First-principles data

[Stillinger-Weber (force field)] monoclinic Zn4SeTe2S (Cm, #8), -0.8% uniaxial strain along [001]: average volume per atom = 25 Å³/atom
[PBEsol] cubic RhZr3 (Pm-3n, #223): average volume per atom = 19 Å³/atom
[r2SCAN] Zn4NiCuGa2 (P4/mmm): average volume per atom = 14 Å³/atom
[r2SCAN] tetragonal SnY4N5 (I4/m, #87): average volume per atom = 15 Å³/atom